Calculated properties

crystal & system & theory & remark & result \\
\hline
oxygen interstitial close to the amorphous HfO2/amorphous InGaZn4O7 interface & 0.1 Å into the amorphous HfO2 from interface 2, bonded to 1 O at charge +2, bonded to 2 Hf + 1 In at charge -2 & r²SCAN & one site in one model; a metastable level in HSE06; the glass itself may hold the carrier; the defect moves or rebonds away from this site; not converged with the cell's size; the same calculation in HSE06 missed its lab check & +1/-2 trap level above the valence band edge of amorphous InGaZn4O7 0.78 eV \\
an O vacancy with added N near the interface of amorphous Al2O3 on amorphous InGaZn4O7 & 6.4 Å into the amorphous InGaZn4O7 from interface 1 & HISS & one site in one model; a metastable level in HSE06; the passivant doesn't stay bonded at the defect; a nearby site is lower; a lower state of another sort isn't counted; includes a wider rearrangement of the stack; the same calculation in HSE06 missed its lab check & +5/+4 trap level above the valence band edge of amorphous InGaZn4O7 1.97 eV \\